Relaxed structures from a DFT study of interstitial O near the interface of amorphous HfO2 on amorphous In2O3

They can include metastable forms and reference structures, such as a clean host or a free molecule. Learned potentials proposed many of the starting structures, and made any amorphous part.

A periodic cell (Hf40In52O158), relaxed in r2SCAN:
250
Lattice="11 0 0 0 11 0 0 0 26.2338" pbc="T T T"
O 10.795 9.363 0.052
O 2.025 3.392 0.248
Hf 5.669 5.4 0.289
O 5.801 9.444 0.33
Hf 7.638 8.127 0.351
O 9.439 7.088 0.543
In 9.591 0.093 0.622
O 0.828 0.672 0.596
In 1.842 5.428 0.603
O 3.897 6.246 0.574
O 10.62 4.541 0.743
O 7.544 0.926 0.773
In 4.096 8.283 1.005
O 2.569 9.703 1.131
In 0.48 2.66 1.348
In 5.663 0.308 1.564
O 3.753 1.415 1.688
O 6.6 6.999 1.707
O 8.581 9.438 1.736
O 5.936 4.297 1.85
O 9.678 1.761 1.976
In 10.677 8.49 2.046
In 7.795 2.857 2.092
O 0.871 6.739 2.313
In 9.903 5.719 2.394
In 2.162 0.149 2.544
O 2.617 4.493 2.638
In 4.407 3.277 2.829
O 6.081 1.914 2.947
O 3.854 7.832 2.995
O 8.272 4.662 3.057
O 1.098 1.801 3.243
O 0.288 10.084 3.28
O 5.811 10.186 3.391
In 6.604 5.862 3.548
O 10.996 4.275 3.577
In 7.639 8.916 3.614
In 2.538 6.393 3.693
O 9.364 7.524 3.667
In 10.13 1.063 3.95
O 4.895 4.954 4.224
O 8.332 2.065 4.31
In 1.827 3.372 4.403
O 6.277 7.695 4.623
In 4.407 8.997 4.642
O 2.853 10.624 4.58
In 6.569 0.903 4.728
O 3.756 2.485 4.725
O 10.486 3.595 4.787
O 8.196 10.458 4.88
O 2.337 7.95 5.263
In 1.055 9.654 5.295
O 2.204 5.221 5.423
In 8.401 3.682 5.614
O 7.696 5.622 5.592
O 10.723 0.369 5.774
In 9.602 6.919 5.909
In 4.694 3.965 6.019
In 3.204 1.037 6.231
O 6.533 2.785 6.184
O 5.256 0.221 6.279
O 1.56 2.657 6.425
In 0.332 4.811 6.558
O 10.664 8.77 6.591
In 6.313 6.854 6.731
O 4.65 8.394 6.69
In 8.991 10.142 6.771
In 2.946 6.873 7.019
O 8.081 8.091 6.992
O 4.663 5.667 7.178
O 9.747 3.295 7.377
In 0.19 1.575 7.517
O 4.08 2.571 7.574
O 1.925 10.917 7.585
In 6.015 1.626 7.865
In 5.635 9.657 8.029
O 1.814 5.102 8.069
O 7.411 10.903 8.098
O 10.105 0.056 8.412
O 9.937 6.212 8.474
O 1.79 7.761 8.506
O 7.378 5.341 8.573
In 0.479 9.36 8.595
In 2.831 3.545 8.947
O 6.161 7.908 9.019
O 4.636 0.166 9.051
In 8.252 7.354 9.078
In 9.116 4.264 9.215
O 1.383 2.078 9.385
In 0.763 6.197 9.502
In 2.643 0.363 9.664
O 6.461 2.461 9.684
O 9.659 8.885 9.704
In 8.62 10.88 10.044
O 4.146 4.52 10.085
In 6.169 4.562 10.062
O 10.874 4.415 10.271
O 1.418 9.935 10.462
O 9.376 1.791 10.663
In 5.507 1.006 10.921
O 6.594 10.14 10.858
In 0.303 2.595 11.2
O 8.032 4.367 11.196
O 7.962 7.407 11.214
In 5.774 8.053 11.161
O 3.516 1.369 11.316
O 3.686 7.458 11.267
O 0.646 7.027 11.393
O 5.866 5.928 11.699
O 2.037 4.242 11.842
In 9.811 8.245 11.754
In 2.071 8.567 11.903
In 3.818 5.437 11.993
O 8.986 10.221 12.124
In 8.326 2.643 12.359
O 6.729 1.31 12.524
In 0.385 5.332 12.748
In 7.753 5.875 12.725
O 0.936 1.443 12.894
O 10.285 3.602 12.921
In 2.949 2.462 13.081
O 4.599 3.713 13.151
O 5.861 8.706 13.22
O 0.26 8.986 13.203
In 7.113 10.357 13.165
O 9.638 6.712 13.312
O 3.138 9.094 13.594
In 10.324 10.824 13.601
O 9.234 1.561 14.024
O 7.294 3.578 14.128
O 4.079 6.103 14.198
O 1.62 3.839 14.398
O 0.967 6.388 14.502
O 3.637 1.084 14.601
O 6.844 6.077 14.589
Hf 0.124 2.578 14.678
Hf 5.489 4.371 14.801
Hf 4.56 8.13 14.757
In 2.241 10.483 14.822
O 9.003 9.298 14.851
Hf 10.536 7.799 14.96
O 6.931 0.334 15.145
O 0.473 0.493 15.265
Hf 2.496 5.496 15.529
Hf 7.944 2.251 15.579
O 9.694 3.642 15.666
O 1.109 8.795 15.727
O 6.198 8.433 15.902
O 3.656 3.892 15.978
O 3.869 9.791 16.065
Hf 4.93 0.659 16.172
O 5.928 2.646 16.211
O 9.351 6.529 16.244
O 3.34 7.223 16.332
Hf 7.232 6.879 16.449
O 9.124 0.948 16.623
Hf 8.176 10.149 16.568
O 0.888 2.434 16.679
O 5.754 5.431 16.712
Hf 9.426 4.73 17.299
O 10.176 9.776 17.266
O 1.729 5.092 17.367
Hf 2.251 8.542 17.378
Hf 0.073 0.7 17.49
O 8.03 3.273 17.476
O 6.252 10.718 17.472
O 3.7 1.21 17.642
Hf 2.573 3.117 17.634
O 8 8.399 17.755
O 1.667 10.455 17.837
Hf 6.25 4.04 17.999
O 0.659 7.509 18.185
O 7.698 5.659 18.261
O 4.417 3.47 18.567
O 10.61 4.442 18.824
Hf 9.966 8.636 18.905
O 8.383 10.44 18.929
O 1.491 1.627 19.029
O 10.058 1.54 19.122
Hf 6.534 9.699 19.144
O 3.202 9.02 19.207
Hf 2.942 0.145 19.375
Hf 1.212 5.815 19.379
O 5.867 7.83 19.385
O 2.123 3.874 19.625
O 3.145 6.257 19.612
O 4.969 10.751 19.931
O 9.06 7.19 19.987
O 6.171 4.467 20.095
Hf 0.232 2.904 20.152
Hf 7.165 6.399 20.232
O 10.481 9.901 20.364
Hf 8.915 0.587 20.505
Hf 4.097 3.648 20.523
Hf 4.02 7.666 20.538
O 7.198 1.782 20.662
O 0.505 7.427 20.692
O 3.657 1.693 20.835
O 0.293 4.891 21.212
O 7.133 10.205 21.155
O 1.944 10.689 21.236
O 9.566 2.482 21.418
O 8.441 5.13 21.351
O 5.487 6.649 21.523
Hf 5.621 0.763 21.583
Hf 0.851 9.066 21.815
Hf 7.458 3.486 21.867
Hf 9.913 6.518 21.886
O 1.05 2.419 22.025
O 3.19 4.708 21.957
O 7.816 7.579 22.081
O 2.792 8.045 22.111
O 5.39 2.86 22.166
O 9.283 0.101 22.465
O 10.023 8.488 22.747
Hf 2.461 1.026 22.814
O 4.244 10.877 22.759
Hf 1.337 4.388 23.016
Hf 8.043 9.516 22.961
O 6.469 4.785 23.249
O 0.677 6.418 23.225
Hf 10.202 1.753 23.333
Hf 6.443 6.809 23.399
O 6.736 0.336 23.584
O 8.223 2.809 23.583
Hf 4.434 4.372 23.596
O 3.044 2.762 23.724
O 6.139 8.84 23.691
O 0.777 0.521 23.84
O 9.268 6.217 23.996
O 4.539 6.433 23.985
O 1.145 8.93 23.951
O 10.814 3.591 24.113
Hf 2.588 7.236 24.065
O 2.535 5.174 24.452
Hf 4.994 10.296 24.569
Hf 10.464 7.772 24.802
O 3.089 0.377 24.867
O 8.562 8.921 24.895
O 9.264 1.096 25.071
Hf 7.327 1.767 25.128
O 3.509 8.821 25.098
In 9.328 4.581 25.261
O 6.89 6.594 25.421
O 4.94 3.819 25.482
Hf 1.629 10.177 25.574
O 5.401 1.06 25.651
O 1.232 7.116 25.722
In 3.536 2.196 25.868
O 7.761 3.583 26.178

A periodic cell (Hf80In104O317, charge +2), relaxed in HSE06:
501
Lattice="11 11 0 -11 11 0 0 0 26.2338" pbc="T T T"
O -0.13 9.494 0.026
O -0.134 20.496 0.017
Hf 7.719 8.105 0.241
O -1.464 7.159 0.297
Hf -3.273 8.101 0.25
O -5.216 9.426 0.326
O 5.784 9.428 0.318
O -1.471 18.155 0.294
O 0.002 4.538 0.408
Hf -5.355 5.458 0.366
O 0 15.536 0.425
Hf -5.38 16.471 0.359
In 1.815 5.655 0.535
O 3.912 6.41 0.527
In 1.821 16.644 0.506
O 3.928 17.39 0.515
In 9.823 11.226 0.646
O 1.037 11.849 0.588
O -9.96 11.855 0.575
In -1.177 11.225 0.652
O -3.266 11.855 0.757
O 7.726 11.859 0.757
O 2.722 3.654 1.004
O 2.715 14.652 1.001
O -8.298 9.717 1.092
O 2.719 9.703 1.102
In -6.852 8.286 1.278
In 4.18 8.284 1.34
In 0.76 2.897 1.433
In -5.265 11.322 1.422
In 5.722 11.323 1.414
In 0.761 13.888 1.429
O -4.368 7.021 1.623
O 6.587 7.057 1.629
O -7.207 12.266 1.621
O 3.783 12.269 1.615
O -2.353 9.333 1.698
O 8.651 9.323 1.692
O -1.092 1.949 1.929
In -0.253 8.298 1.895
O -1.095 12.959 1.941
In -0.25 19.291 1.878
O 1.528 7.191 2.049
O 1.54 18.2 2.004
In -3.053 13.849 2.072
In 7.94 13.813 2.059
O -5.384 15.57 2.135
O 5.611 15.57 2.145
In -8.896 11.157 2.456
In 2.103 11.153 2.459
O -4.871 12.999 2.655
O 6.112 12.987 2.669
In -6.787 14.058 2.711
In 4.213 14.062 2.699
O 1.004 4.715 2.912
O 1.039 15.749 2.937
O -2.706 4.627 3.123
O 0.232 10.125 3.071
O 0.231 21.119 3.063
O -2.686 15.666 3.156
O 1.357 1.936 3.308
O -6.764 7.592 3.276
O 4.216 7.578 3.332
O -5.337 10.22 3.309
O 5.649 10.2 3.277
O 1.359 12.947 3.316
In -4.405 5.905 3.447
In -3.494 9.22 3.376
In 7.484 9.203 3.352
In -4.425 16.898 3.442
In -0.817 5.322 3.645
O -0.932 7.422 3.745
In -0.787 16.32 3.691
In 2.417 17.424 3.697
In 2.379 6.43 3.766
O -0.9 18.416 3.752
In -0.699 1.433 3.959
In -0.706 12.464 3.97
O 8.264 12.945 4.118
O -2.732 13.011 4.141
O 3.5 4.514 4.169
O 3.516 15.538 4.159
O -3.789 7.572 4.477
O 7.216 7.552 4.462
O -8.324 10.551 4.528
O 2.671 10.568 4.523
In 6.346 11.936 4.586
In -4.642 11.981 4.592
In 1.588 3.599 4.664
O -6.642 13.021 4.665
O 4.311 13.044 4.658
In 1.63 14.595 4.66
O -0.559 3.404 4.819
In -6.755 9.071 4.774
In 4.223 9.067 4.821
O -0.524 14.434 4.83
In 0.796 9.559 5.027
O -3.103 10.448 4.985
O 7.895 10.39 4.983
In 0.79 20.534 5.013
O 2.245 18.995 5.181
O 2.25 8.024 5.269
O -4.579 5.032 5.413
O -4.574 16.021 5.415
In -2.707 3.585 5.458
In -2.695 14.624 5.511
O 1.27 5.574 5.561
O 1.311 16.535 5.632
In -2.025 18.499 5.607
O -0.281 0.413 5.7
O -1.768 5.478 5.683
In -2.026 7.5 5.651
O -0.275 11.443 5.7
In -6.2 14.733 5.821
In 4.818 14.74 5.803
O -1.674 16.493 5.831
O 5.102 10.74 6.149
In -7.814 11.878 6.134
In 3.211 11.895 6.129
O -5.904 10.746 6.213
O -4.308 13.426 6.242
O 6.681 13.416 6.194
O 1.809 2.521 6.42
O -6.354 7.949 6.55
O -0.634 8.878 6.463
O 1.798 13.632 6.516
O -0.611 19.833 6.486
O 4.669 7.96 6.597
In -2.001 10.528 6.686
In 9.016 10.5 6.675
In 2.654 17.732 6.874
In -0.245 4.904 7.004
In 2.59 6.707 6.965
In -4.98 6.361 7.124
In 6.01 6.352 7.112
In -0.102 15.779 7.054
O 4.165 5.239 7.2
O 7.638 7.815 7.185
O -3.404 7.85 7.204
O 4.186 16.228 7.199
O -1.372 14.029 7.419
In 0.317 1.581 7.535
O -1.353 3.092 7.471
In 0.336 12.521 7.539
O -6.81 13.369 7.462
O 4.221 13.359 7.454
O -9.121 10.917 7.649
O 1.92 10.94 7.595
In -5.045 12.329 7.826
In 6.017 12.37 7.837
In -5.304 9.347 7.856
In 5.71 9.358 7.85
O 1.548 4.984 8.137
O -3.594 10.762 8.095
O 7.415 10.756 8.055
O -0.904 6.43 8.296
O 1.613 16.11 8.283
O -0.859 11.047 8.407
O 10.13 11.081 8.407
O 1.762 18.774 8.43
O 1.681 7.663 8.544
In 2.95 14.588 8.51
In 2.957 3.606 8.561
O -3.74 5.165 8.617
In 0.365 9.226 8.6
O -3.783 16.156 8.592
O -1.055 17.121 8.564
In 0.42 20.322 8.593
O 4.729 10.949 8.96
O -6.314 10.966 9.02
In -2.698 7.126 9.07
O -5.157 7.673 9.078
O 5.926 7.69 9.109
In -2.881 18.228 9.141
In -2.479 14.341 9.229
O 1.485 2.173 9.375
In -2.318 3.484 9.357
O 1.493 13.162 9.392
In 2.69 11.319 9.57
In -8.346 11.374 9.627
O -4.424 13.376 9.55
O 6.605 13.392 9.57
O -1.409 19.793 9.647
In 0.694 6.038 9.708
O -1.443 8.836 9.705
O -0.592 15.242 9.682
O -0.631 16.629 9.82
O -0.603 4.38 10.049
In -2.368 10.779 10.012
In 8.647 10.765 9.992
In 1.7 17.34 9.976
O 4.032 4.215 10.177
O 3.993 15.284 10.151
In -4.99 15.508 10.18
In 5.996 15.486 10.156
O -9.593 9.947 10.447
O 1.407 9.94 10.386
O -1.703 1.794 10.635
O -1.658 12.828 10.565
O -4.354 10.008 10.837
O 6.722 9.971 10.784
In -5.439 11.828 10.838
In 5.667 11.765 10.8
In 0.332 2.885 11.097
O -3.096 7.279 11.15
In -5.274 7.99 11.115
In 0.424 13.872 11.118
O 3.316 18.267 11.147
In 5.639 8.014 11.182
O 3.7 12.078 11.247
O -3.154 15.262 11.234
O -3.099 18.339 11.21
O -3.245 4.238 11.324
O 3.553 7.429 11.275
O 0.439 7.151 11.426
O -7.398 12.153 11.351
O 1.657 4.743 11.53
O 1.666 15.753 11.511
O 0.544 18.213 11.501
O -5.305 5.93 11.708
O 5.733 5.908 11.723
In -1.332 8.257 11.815
In -1.274 19.236 11.784
In 1.964 8.595 11.862
In 3.645 5.421 11.965
O 9.063 10.245 12.045
In 1.968 19.685 12.002
O -2.007 10.27 12.076
In 3.694 16.352 12.095
O -4.244 12.212 12.431
In -2.691 13.599 12.383
In 8.26 13.575 12.442
O 6.744 12.142 12.484
O 0.951 1.596 12.72
In -3.366 5.853 12.737
O -0.742 14.702 12.738
In -3.325 16.858 12.715
O 1.152 12.753 12.781
O -0.781 3.677 12.885
In 0.201 5.503 12.917
In 3.206 13.08 12.964
In 0.245 16.553 12.984
O -5.22 8.651 13.121
In -7.97 13.257 13.057
O -6.556 14.717 13.105
O 4.451 14.664 13.147
O 5.796 8.721 13.175
In 7.22 10.234 13.238
In -3.908 10.268 13.151
O 0.165 8.997 13.303
In 10.485 11.022 13.317
O 0.198 20.095 13.332
O -1.534 6.765 13.382
O -1.49 17.777 13.363
O 3.085 9.089 13.533
O -7.842 9.139 13.573
In -0.832 10.767 13.719
O -1.692 12.624 13.976
O 9.261 12.565 14.015
O -3.783 14.467 14.132
O 1.621 3.904 14.213
O 3.98 6.097 14.155
O 7.181 14.458 14.183
O 3.959 17.111 14.164
O 1.476 15.145 14.274
Hf 0.186 13.668 14.535
Hf 0.12 2.664 14.609
O -4.309 5.991 14.578
O -2.225 9.345 14.636
O -7.338 12.04 14.607
O 3.689 11.963 14.603
O -4.253 16.997 14.554
O 0.76 6.384 14.735
Hf 4.49 8.106 14.711
O 8.722 9.301 14.685
O 0.802 17.572 14.747
Hf -6.468 8.131 14.754
In 2.224 10.429 14.808
Hf -5.579 15.325 14.786
In -8.731 10.482 14.886
Hf 5.4 15.301 14.856
O 0.51 0.577 15.125
Hf -0.549 7.946 15.145
O -4.092 11.344 15.105
O 0.514 11.553 15.123
O 6.898 11.358 15.162
Hf -0.543 19.088 15.15
Hf 2.444 5.492 15.515
Hf 2.408 16.561 15.542
Hf -3.03 13.223 15.588
Hf 7.934 13.2 15.623
O -1.296 14.629 15.613
O -1.329 3.622 15.666
O 1.173 8.832 15.709
O -4.745 8.441 15.762
O 6.136 8.398 15.823
O 1.222 19.904 15.754
O 3.616 3.87 15.927
O 3.568 14.892 15.925
O -7.078 9.781 16.064
O 3.822 9.754 16.088
Hf 4.924 11.607 16.218
Hf -6.048 11.658 16.195
O -5.071 13.615 16.235
O -1.808 6.491 16.255
O 3.308 7.197 16.308
O 5.887 13.608 16.273
O -1.762 17.544 16.25
O 3.361 18.241 16.336
Hf -3.843 17.842 16.427
Hf -3.854 6.82 16.46
Hf -2.944 10.047 16.487
Hf 8.088 10.087 16.495
O -1.837 11.793 16.539
O 0.938 13.465 16.549
O 0.9 2.465 16.609
O 9.149 11.837 16.598
O -5.297 5.348 16.723
O -5.278 16.356 16.681
O -1.022 9.238 16.868
O -0.954 20.375 16.907
Hf -1.587 15.746 17.25
Hf -1.617 4.714 17.305
Hf 0.1 0.789 17.411
O 1.756 5.062 17.364
Hf 2.261 8.545 17.373
Hf 0.108 11.831 17.401
O -2.944 14.243 17.436
O 1.734 16.089 17.381
Hf 2.259 19.54 17.421
O -2.973 3.219 17.487
O -4.731 10.735 17.471
O 6.25 10.709 17.483
O -7.328 12.182 17.621
O 3.652 12.172 17.631
Hf 2.574 14.159 17.647
Hf 2.585 3.138 17.651
O 7.825 8.38 17.744
O -3.229 8.358 17.769
O -9.466 10.441 17.89
O 1.467 10.428 17.883
Hf -4.741 14.996 17.988
Hf 6.243 14.981 18.031
O 0.66 7.484 18.119
O 0.652 18.507 18.133
O -3.341 16.618 18.228
O -3.355 5.606 18.259
O 4.397 14.444 18.567
O -6.581 14.45 18.556
O -0.381 4.451 18.785
Hf -1.078 8.608 18.825
O -2.503 10.362 18.803
O 8.482 10.375 18.829
O -0.392 15.455 18.769
Hf -1.096 19.624 18.824
O 1.493 12.708 18.93
O 1.512 1.695 18.951
O -0.922 12.566 19.035
O -0.904 1.553 19.054
Hf -4.425 9.681 19.128
Hf 6.573 9.671 19.131
O -7.811 9.079 19.201
O 3.165 9.07 19.176
Hf 1.212 5.831 19.358
O 5.84 7.842 19.373
O -5.171 7.858 19.4
Hf -8.063 11.177 19.384
Hf 2.915 11.165 19.377
Hf 1.193 16.837 19.373
O 3.115 17.328 19.549
O 2.146 3.906 19.634
O 3.135 6.309 19.563
O 2.132 14.913 19.64
O -1.969 7.206 19.915
O -6.015 10.743 19.915
O 4.965 10.71 19.927
O -1.97 18.208 19.913
Hf 0.251 2.931 20.141
Hf 0.232 13.941 20.136
O -4.849 15.459 20.075
O 6.129 15.456 20.097
Hf -3.864 6.402 20.234
Hf -3.859 17.391 20.217
O -0.504 9.899 20.257
O -0.503 20.9 20.255
Hf -2.04 11.574 20.436
Hf 8.953 11.588 20.445
Hf -6.985 7.691 20.512
Hf 4.021 7.699 20.5
Hf -6.89 14.665 20.527
Hf 4.091 14.651 20.54
O 0.476 7.422 20.627
O -3.774 12.786 20.622
O 7.214 12.791 20.625
O 0.476 18.423 20.641
O -7.325 12.703 20.8
O 3.665 12.689 20.791
O -3.791 10.229 21.058
O 7.194 10.232 21.069
O 0.289 4.899 21.179
O -9.071 10.752 21.217
O 1.921 10.75 21.213
O 0.274 15.899 21.177
O -2.574 5.122 21.292
O -2.569 16.125 21.293
O -1.394 2.455 21.358
O -1.397 13.451 21.354
O -5.539 6.65 21.495
O 5.468 6.658 21.487
Hf -5.353 11.77 21.549
Hf 5.637 11.759 21.549
Hf 0.839 9.087 21.731
Hf 0.838 20.096 21.732
Hf -1.096 6.515 21.845
Hf -3.551 14.486 21.85
Hf -1.104 17.525 21.848
Hf 7.436 14.489 21.856
O 1.107 2.462 21.997
O 3.207 4.7 21.983
O -3.208 7.561 22.03
O 2.772 8.083 22.03
O 1.102 13.464 21.991
O 3.198 15.706 21.985
O -3.203 18.566 22.027
O 2.767 19.087 22.038
O -5.613 13.844 22.148
O 5.371 13.838 22.156
O -1.666 11.097 22.389
O 9.333 11.099 22.391
O -0.992 8.495 22.644
O -0.993 19.504 22.65
O -6.729 10.927 22.744
O 4.262 10.929 22.748
Hf -8.505 12.07 22.815
Hf 2.484 12.067 22.817
Hf -2.95 9.538 22.902
Hf 8.046 9.54 22.901
Hf 1.331 4.434 23.008
Hf 1.323 15.434 23.007
O -4.561 4.791 23.195
O 0.698 6.458 23.161
O -4.554 15.791 23.189
O 0.69 17.454 23.162
Hf -0.76 1.765 23.296
Hf -0.764 12.763 23.297
Hf -4.579 6.819 23.377
Hf 6.43 6.815 23.371
O -4.209 11.314 23.537
O 6.786 11.315 23.535
O -2.783 13.769 23.534
O 8.216 13.772 23.533
O -4.857 8.847 23.633
O 6.144 8.844 23.636
Hf -6.566 15.393 23.632
Hf 4.427 15.394 23.636
O 1.137 9.026 23.828
O -10.161 11.59 23.837
O 0.833 11.587 23.835
O -7.984 13.814 23.825
O 3.005 13.813 23.823
O 1.137 20.03 23.828
O -1.704 6.232 23.928
O 4.52 6.441 23.935
O -1.712 17.238 23.93
O 4.51 17.443 23.929
O -0.223 3.627 24.001
Hf 2.596 7.306 23.994
O -0.225 14.627 24.007
Hf 2.591 18.311 23.994
O 2.497 5.212 24.508
O 2.49 16.21 24.51
Hf -5.98 10.302 24.551
Hf 5.015 10.295 24.552
Hf -0.533 7.851 24.698
Hf -0.536 18.856 24.696
O -2.426 8.971 24.806
O 8.568 8.977 24.808
O -7.506 8.915 24.946
O 3.493 8.917 24.931
O -7.841 11.447 24.873
O 3.148 11.443 24.879
O -1.631 12.106 25.039
O 9.364 12.106 25.036
Hf -3.553 12.75 25.122
Hf 7.44 12.748 25.114
In -1.568 4.682 25.319
In -1.565 15.692 25.327
O -4.131 6.568 25.387
O -4.13 17.561 25.392
Hf 1.748 10.13 25.532
Hf -9.261 10.153 25.522
O -5.991 14.873 25.517
O 5.004 14.869 25.517
O 1.262 7.323 25.598
O -5.496 12.097 25.618
O 5.497 12.097 25.614
O 1.252 18.316 25.588
In -7.424 13.242 25.894
In 3.571 13.239 25.888
O -3.143 3.584 26.216
O -3.126 14.582 26.225
